First-principles data

With r2SCAN+D3(BJ), we obtain for BrCa₄Cl₃F₂H₂ (Fmm2, No. 42) a bulk modulus of 45 GPa.

Calculations on the Cd_{Si} defect (site 1 of 8) in 24R-silicon carbide (4.17% Cd substitution) with DFT-r2SCAN yield a net spin moment of the cell of 2 μB and a largest spin moment on one atom of 0.316 μB.